formula, space group, functional, remark, atomic volume [A^3/atom]
tetragonal MnFe2Pt3, "P4/mmm, no. 123", DFT (PBEsol), not the ground state, 14